[hybrid DFT (HSE06)] (1 0 0)-oriented Hf₂Zn surface in I4/mmm, #139, 8.0-Å-thick slab: density of states N(E) averaged over approximately E_F ± 0.2 eV = 0.649 states/eV per atom
[DFT (r2SCAN)] (0 0 1)-oriented As₃In₅Sb₂ surface in C2/m, #12, 13.1-Å-thick slab: density of states N(E) averaged over approximately E_F ± 0.2 eV = 0.387 states/eV per atom